In-Zn-O in the amorphous phase (In:Zn at. ratio 2:1), O atom (bonded to 3 In and 1 Zn; 3.21 Å from the defect) at an O vacancy (charge +2; the missing O was bonded to 3 In and 1 Zn; nearest metals In at 2.3 Å, In at 2.5 Å, In at 2.6 Å, In at 2.8 Å and Zn at 2.9 Å)
functional: LAK on r2SCAN geometries
remark: such values missed their lab check; a learned potential made the glass; includes a lasting rearrangement of the glass; the sign means little, as η is near 1
quadrupole coupling C_Q of ¹⁷O: -2.82 MHz

amorphous HfO2 on amorphous In3GaZn2O8, O atom (bonded to 1 H at 0.99 Å, 1 Zn at 2.17 Å, 1 In at 2.18 Å and 1 Hf at 2.28 Å; bonded to the added H; 0.5 Å into the amorphous In3GaZn2O8 from the interface) at an O vacancy with added 2 H (charge +2; 0.4 Å into the amorphous In3GaZn2O8 from the interface) in a stack
functional: PBEsol ΔSCF on HSE06 geometries
remark: atoms' shifts narrowly missed their lab check; one small model of the interface
core-level O 1s binding-energy shift (relative to the same atom without the defect): 2.09 eV
initial-state part of the O 1s shift (relative to the same atom without the defect): 1.50 eV
final-state (screening) part of the O 1s shift (relative to the same atom without the defect): 0.59 eV

β-Si3N4(0001) with 6.0 NH2 and 6.0 NH per nm², band of the symmetric C-H stretch of CH3 bonded to N (mixed with the C-H stretch of CH3 bonded to N; 2 modes per cell) at the reacting site after the step N-H* + Mo(NtBu)2(NMe2)2 → N-Mo(NtBu)2(NMe2)* + HNMe2, 1.5 nm² cell
functional: GGA-PBEsol
remark: the product may have lower forms
mean length of the stretching bonds: 1.112 Å

reaction Co(iPr-dad)2* → Co(iPr-dad)* + iPr-dad* on Si-terminated CoSi2(111) precovered with 5.4 Cl per nm², 1.49 nm² cell, iPr-dad: 1,4-diisopropyl-1,4-diazabutadiene
functional: rev-vdW-DF2
remark: this method missed its lab check on clean surfaces' barriers; DFT didn't follow the whole path
activation barrier from the adsorbed reactant: 1.96 eV
energy of the transition state relative to the gas-phase reactant: -0.11 eV

a Mo vacancy near the interface of amorphous HfO2 on monolayer MoS2, 3.1 Å into the monolayer MoS2 from interface 2, at a site bonded to 6 S
functional: HSE06+D3(BJ)
remark: one site in one model; the carrier is trapped on other atoms nearby; this method missed its lab check
isotropic Mo-95 hyperfine coupling of the atom with the most spin (charge state -1): 50.8 MHz

the reaction cyclo[C(CH)CHCHCHCH]* → cyclo[C(C)CHCHCHCH]* + H* on Si-terminated HfSi(210) (axes b < c < a)
functional: RPBE//rev-vdW-DF2
remark: not checked against measurements
reaction energy (each species adsorbed separately): 0.30 eV

cubic diamond (carbon), N substitutional, spin magnetic moments of 1 and 0 μB in charge states 0 and -1, respectively
functional: HSE
mass-weighted displacement ΔQ between the charge states (0/-1): 0.58 amu^½ Å
largest displacement of an atom between the charge states (0/-1): 0.13 Å

pristine monoclinic HfO$_{2}$(001), C atom (in C4H10Al; bonded to 2 H, C and Al, and to Hf of the surface) of reacted AlEt3 (split into C4H10Al (on Hf and O) and C2H5 (on Hf)), θ = 0.95 nm⁻²
functional: r2SCAN+rVV10
remark: the surface is metastable, as it has a lower form; other products may be lower
bond length C-H: 1.10 Å
bond length C-C: 1.54 Å
bond length C-Al: 2.04 Å
bond length C-Hf (to the surface): 2.60 Å
height above the adsorbate-free surface's top heavy atom: 1.8 Å

film of ZrO$_{2}$ on SiO$_{2}$-covered Si(001), Si atom (bonded to 2 O at 1.63 to 1.64 Å and 2 Si at 2.32 to 2.36 Å; 5.8 Å from the defect's centre; 0.5 Å into the Si from the Si/SiO2 interface at the channel's upper face) at interstitial H (charge -1; 2.8 Å into the amorphous SiO2 from the Si/SiO2 interface at the channel's upper face) in a stack
functional: r2SCAN ΔSCF on HSE06 geometries
remark: atoms' shifts narrowly missed their lab check; one small model of the interface; atoms move off their sites; the frozen core made Si's shifts 12% too large in test molecules
core-level Si 2p binding-energy shift (relative to the same atom without the defect): -0.05 eV

clean AlAs (110), reaction Ga(C2H5)3(g) → Ga(C2H5)2* + C2H5* (dissociative adsorption; Ga(C2H5)2 goes to the As atom and C2H5 to the Al atom) at two bonded surface atoms (bare Al and bare As), in-plane supercell area 1.36 nm²
functional: r2SCAN+rVV10
Ga-As distance at the transition state (a bond that the reaction forms): 2.48 Å
C-Al distance at the transition state (a bond that the reaction forms): 2.04 Å
Ga-C distance at the transition state (a bond that the reaction breaks): 2.58 Å
lower bound on the transition state's imaginary frequency: 37 cm-1

4H-silicon carbide (P6$_{3}$mc), vanadium incorporated on the Si sublattice, 4H polytype, charge -1, spin 1, on the quasi-cubic site of Si, about C3v symmetry, nucleus: C with 3 Si at 1.84 to 1.85 Å and 1 V at 2.03 Å, 2.03 Å from the atom with the most spin, mean of 3 alike
functional: HSE
principal ¹³C hyperfine value (smallest in size): -11.7 MHz
principal ¹³C hyperfine value (middle in size): -12.6 MHz
principal ¹³C hyperfine value (largest in size): -13.1 MHz
core-polarization part of the isotropic ¹³C hyperfine coupling: 1.78 MHz

reaction HCOOH* → HCO* + OH* on Rh(111) precovered with 1.9 (MeCp) per nm², slab cell with a surface area of 1.57 nm²
functional: optB88-vdW//rev-vdW-DF2
remark: the same calculation in rev-vdW-DF2 missed its lab check on clean surfaces' barriers; any barrier to entering the layer is left out
energy of the transition state relative to the gas-phase reactant: -0.37 eV

amorphous In-Ga-Zn-O (In:Ga:Zn = 4:1:1), O atom (neighbours Ga at 1.83 Å (which has 4 O), Zn at 2.02 Å (4 O), In at 2.09 Å (5 O); 2.58 Å from the defect) at an O vacancy (charge +2; the missing O was bonded to 2 In, 1 Ga and 1 Zn; nearest metals Zn at 2.2 Å, Ga at 2.3 Å, In at 2.5 Å, In at 2.5 Å and Ga at 3.2 Å)
functional: r2SCAN with a full core hole
remark: such values missed their lab check; a learned potential made the glass; includes a lasting rearrangement of the glass
shift of the onset of the O K-edge absorption (relative to the same atom without the defect): -0.34 eV
shift of the centroid of the O K-edge absorption (relative to the same atom without the defect): -0.04 eV

SiGe:Be (F-43m, [Be] = 1.5×10²¹ cm⁻³, 6.25% of the Ge sublattice), ordered alloy, periodically repeated neutral dopants, lattice constants fixed at the undoped r2SCAN values, no SOC
functional: LAK on r2SCAN geometries
remark: the same calculation in HSE06 missed its lab check
optical effective mass of the holes: 0.412 m_e
unscreened plasma energy: 3.13 eV

diamond (Fd-3m) with Sb_C defects at a concentration of 2.8×10²¹ cm⁻³ (site fraction 1.56%), periodic dopants in the neutral charge state, lattice vectors of the r2SCAN-relaxed undoped host, spin-orbit effects omitted
functional: TASK on r2SCAN geometries
remark: not checked against measurements
number of free electrons per dopant: 1

ferroelectric LiTaO3 (R3c), In on Ta's site
functional: HSE
remark: a charge may not be stable; the host's gap is unsure
transition level above valence band (+4/+3): 0.61 eV
transition level below conduction band (+4/+3): 4.82 eV
transition level above valence band (+3/+2): 0.82 eV
transition level below conduction band (+3/+2): 4.61 eV

Ge(100)-(2×1), with one OH and one H on each dimer, and every OH on the same side of the row, C atom (in C4H10AlO; bonded to 3 H and C; one of 2 alike) of the adsorbed product of the step O-H* + AlMe2(OiPr) → O-AlMe(OiPr)* + CH4, coverage 0.78 per nm²
functional: PBEsol ΔSCF on r2SCAN+rVV10 geometries
remark: its lab check passed, but had no case like this; the product may have lower forms
core-level C 1s binding energy (from the vacuum level of the adsorbate-free surface, calibrated to one measured line): 289.15 eV

α-alumina, complex of the O vacancy and Hf incorporated on the Al sublattice, charge -1, spin 1, about C1 symmetry, nucleus: Al with 5 O at 1.83 to 2.07 Å, 2.65 Å from the atom with the most spin, mean of 2 alike
functional: HSE
remark: the ground state is unsure
quadrupole coupling eQVzz/h of ²⁷Al: -8.96 MHz
field-gradient asymmetry η: 0.33
net spin on the atom (in its Voronoi cell): 0.192 electrons
net s spin on the atom (in its PAW sphere): 0.033 electrons
net p spin on the atom (in its PAW sphere): 0.036 electrons
net d spin on the atom (in its PAW sphere): 0.014 electrons

cassiterite (tin dioxide), Pd incorporated on the Sn sublattice, spin magnetic moments of 1 and 0 μB in charge states +1 and 0, respectively
functional: DD-r2SCAN
remark: such values missed their lab check
relaxation energy (charge +1, from the geometry of charge 0): 0.94 eV
Huang Rhys factor (charge +1, from the geometry of charge 0): 27
effective phonon energy (charge +1, along the +1/0 configuration coordinate): 28 meV
relaxation energy (charge 0, from the geometry of charge +1): 1.10 eV
Huang Rhys factor (charge 0, from the geometry of charge +1): 28
effective phonon energy (charge 0, along the +1/0 configuration coordinate): 33 meV

wurtzite Zn0.67Mg0.33O with Se on 2.08% of the anion sites, stress-free, one quasi-random Zn32Mg16O47Se cell, lowest unconstrained path found for polarization reversal in 48 formula units
functional: HSE06 on r2SCAN+rVV10 geometries
remark: not checked against measurements
switching barrier: 53.7 meV per formula unit

V_O near the GeO$_{2}$/Ge(001) interface, 2.1 Å into the amorphous GeO2 from interface 1, total charge 0, reaction: Ge-Ge + HF → Ge-F + H-Ge
functional: RPBE
remark: one path at one site in one model; the reactants have a lower arrangement; not checked against measurements
energy of the initial state relative to the neutral site alone and HF in the gas: 0.35 eV

amorphous In-Ga-Zn-O (In:Ga:Zn = 3:1:2), O atom (of a hydroxyl; neighbours Zn at 2.01 Å (which has 4 O), Ga at 2.04 Å (5 O), Zn at 2.23 Å (5 O); H at 0.987 Å; 0.99 Å from the defect) at interstitial H (charge +1; as a hydroxyl; nearest metals In at 2.5 Å, Zn at 2.5 Å, Zn at 2.5 Å, Ga at 2.7 Å and Ga at 3.0 Å)
functional: r2SCAN with half a core hole
remark: such values missed their lab check; a learned potential made the glass
shift of the onset of the O K-edge absorption (relative to the same atom without the defect): 1.68 eV
shift of the centroid of the O K-edge absorption (relative to the same atom without the defect): 1.31 eV

subsurface interstitial O beneath the ferromagnetic Ni(111) surface, weakest-bound of 2 O_ads per cell (4.2 nm⁻²) taken to its lowest-energy O_sub site ≤ 2.15 Å deep, the rest remaining O_ads
functional: RPBE on rescaled rev-vdW-DF2 geometries
remark: the same calculation in rev-vdW-DF2 missed its lab check on pure metals
energy relative to O on the surface: 2.52 eV

ordered Hf$_{0.5}$Zr$_{0.5}$O$_{2}$ (Pc), Sc incorporated on the Hf sublattice, polar orthorhombic phase, Hf and Zr in alternate (001) planes, charge +1, spin 1, about C1 symmetry, nucleus: O with 1 Hf at 2.03 Å, 1 Sc at 2.14 Å and 1 Zr at 2.15 Å, 2.65 Å from the atom with the most spin
functional: HSE
remark: a lower, rearranged state exists
isotropic ¹⁷O hyperfine coupling a: -6.50 MHz
axial ¹⁷O hyperfine coupling b (A∥ = a + 2b): -3.82 MHz
quadrupole coupling eQVzz/h of ¹⁷O: -1.35 MHz
field-gradient asymmetry η: 0.84
net spin on the atom (in its Voronoi cell): 0.071 electrons
net s spin on the atom (in its PAW sphere): 0.002 electrons

Ga-Zn-O in the amorphous phase (Ga:Zn at. ratio 2:1), O atom (bonded to 2 Ga and 2 Zn at 1.83 to 2.22 Å), quenched sample no. 3, free of defects
functional: r²SCAN
remark: such values missed their lab check; a learned potential made the glass; the sign means little, as η is near 1
quadrupole coupling C_Q of ¹⁷O: 2.71 MHz
field-gradient asymmetry η: 1

gas-phase dissociation Cr(C2Me2)(CO)4⁺ → Cr(C2Me2)(CO)3 + CO⁺, C2Me2: 2-butyne
functional: ωB97M-V//ωB97X-D3(BJ)
remark: not checked against measurements; far from the other functionals; a ground state's spin is unsure
dissociation energy at 0 K: 8.74 eV

cleavage of the Si–Si bond in the Si cluster model SiH(SiH$_{3}$)F-SiH$_{3}$ by aqueous NH$_{2}$O⁻, 3 additional explicit water molecules, 1 M etchant, associative pathway, not the lowest path found
functional: ωB97M-V/SMD//B3LYP-D4
remark: this method missed its lab check; rough, as a constrained structure stands in for a saddle
Gibbs energy barrier at 25 °C (largest rise from the reactants or any minimum reached first): 61.0 kJ/mol

[RuO(C$_{3}$H$_{2}$O$_{4}$)(H$_{2}$O)$_{3}$] in aqueous solution, octahedral, triplet, ligand bound by 2 carboxyl O; ligand, in any protonation state: malonate
functional: ωB97M-V/SMD//B3LYP-D4 with no outer waters
intrinsic atomic orbital charge on Ru: 1.45 e
intrinsic atomic orbital charge on the malonate ligand: -1.32 e
mean intrinsic atomic orbital charge per water ligand: 0.17 e
intrinsic atomic orbital charge on the oxo ligand: -0.64 e
intrinsic atomic orbital charge on the most positive H: 0.446 e
spin population on Ru: 1.22

a shorted capacitor of polar (Pca21) ZrO2 (001) between Mo-ended MoN(0001) electrodes, 8 cation planes thick, NiAs-type MoN strained to fit the film, abrupt single-domain model, polarization counted from cubic fluorite
functional: PBEsol on r2SCAN+rVV10 geometries
remark: the same calculation in HSE06 missed its lab check; the electrode is strained by up to 7.6%
electron barrier (interface that the polarization points away from): 0.88 eV
electron barrier (interface that the polarization points toward): 1.76 eV
hole barrier (interface that the polarization points away from): 2.96 eV
hole barrier (interface that the polarization points toward): 2.08 eV

a single Au adatom on Ti(0001) under 3% of biaxial compression
functional: r2SCAN+rVV10
remark: not checked against measurements; the clean slab's structure differs between functionals
hopping diffusion barrier in the easiest direction: 0.050 eV

the reaction Ru(C2H5)Cp(CO)2* → Ru(C2H5)(CO)2* + (Cp)* on Ru(0001) precovered with 1.3 (Cp) per nm², 1.59 nm² cell
functional: harmonic transition-state theory on r2SCAN+rVV10//rev-vdW-DF2
remark: the same calculation in rev-vdW-DF2 missed its lab check on clean surfaces' barriers; no saddle, and the path may rise further; may be too fast, as any rise to the separated fragments isn't counted
log10 of the forward rate constant in s⁻¹ (200 °C): 12.4
log10 of the forward rate constant in s⁻¹ (300 °C): 12.5
log10 of the forward rate constant in s⁻¹ (400 °C): 12.6
log10 of the reaction probability per collision from the gas (300 °C, if the layer doesn't block it): 0.0

Si dangling bond with N_3 back-bonding and an added H, near the Si$_{3}$N$_{4}$-on-GaN(1$\bar{1}$00) interface, a-Si$_{3}$N$_{4}$ side of interface 1, d = 4.5 Å
functional: HSE
remark: one site in one model
net spin moment (charge state +2): 0.00 μB